| Crystal | Space group | Case | Theory | Result |
|---|---|---|---|---|
| orthorhombic Rb2IrAs2 | Amm2, orthorhombic | - | r2SCAN | net magnetic moment 0.00 μB/atom |
| trigonal BaI2 | P-3m1, trigonal | spin-restricted | r2SCAN+rVV10 | theoretical least direct gap 4.40 eV |
| rhombohedral TlNi2S3 | R-3m, rhombohedral | - | r2SCAN+rVV10 | net magnetic moment 0.00 μB/atom |
| Gd2Mo2C2N | C2/m | - | r2SCAN | formation energy -0.67 eV/atom |
| Os2Au3GaAl2 | P4/mmm | - | phonons alone in PBEsol, at 300 K | mean free path of electrons at 300 K 12.0 nm |
| Y4Pt3 | P4/mmm | - | r2SCAN, from the optical spectrum | plasma energy of the free electrons 4.25 eV |
| monoclinic WSeBr4 | Cm, monoclinic | - | r2SCAN+rVV10 | net magnetic moment 0.00 μB/atom |
| Tl3AlF6 | I4/mmm | - | HSE06 | formation energy -2.55 eV/atom |